When Mg3SSe2(100) surface (I-4m2, no. 119) (6.2 Å slab) is calculated with DFT (r2SCAN) (remark: doubtful: it includes the strain energy of another functional's geometry), the surface formation energy is 0.61 J m⁻².
When Al2NP(11-20) surface (P3m1, no. 156) (8.6 Å slab) is calculated with rSCAN (remark: doubtful: it includes the strain energy of another functional's geometry), the surface formation energy is 0.37 J m⁻².
We ran DFT (PBEsol) on Sc4AlInN6(010) surface (C2/m, no. 12) (14.1 Å slab) and found that its surface formation energy is 2.73 J m⁻².
When the (100) surface of HfZrO4 (Cmmm) (3.4 Å film) is calculated with DFT (PBE), the surface formation energy is 2.01 J m⁻².
We ran DFT (PBEsol) on CdBiS2Br(010) surface (C2/m, no. 12) (8.0 Å slab) and found that its surface formation energy is 0.34 J m⁻².
When the (100) surface of NbReSi4 (C2/m) (7.9 Å film) is calculated with DFT (PBE), the surface formation energy is 1.90 J m⁻².
When tetragonal WSi2(100) surface (4.8 Å slab) is calculated with DFT (PBE), the surface formation energy is 2.64 J m⁻².
When delta-HfN(001) surface (6.8 Å slab) is calculated with PW91 (remark: doubtful: it includes the strain energy of another functional's geometry), the surface formation energy is 1.45 J m⁻².
When the (11-20) surface of alpha-GeTe (R3m) (4.2 Å film) is calculated with DFT (LDA) (remark: doubtful: it includes the strain energy of another functional's geometry), the surface formation energy is 0.42 J m⁻².
We ran BLYP on W2Mo(001) surface (I4/mmm, no. 139) (9.4 Å slab) (remark: doubtful: it includes the strain energy of another functional's geometry) and found that its surface formation energy is 3.32 J m⁻².
We ran DFT (r2SCAN) on fluorite-type NiSi2(111) surface (9.4 Å slab) (remark: doubtful: it includes the strain energy of another functional's geometry) and found that its surface formation energy is 1.14 J m⁻².
We ran PET-OMat-S (machine-learned potential) on Si4C(100) surface (I-4m2, no. 119) (5.3 Å slab) (remark: doubtful: the cells may differ in a second way, such as a distortion that only some of them made, so their differences needn't come from the stated change) and found that its surface formation energy is 1.34 J m⁻².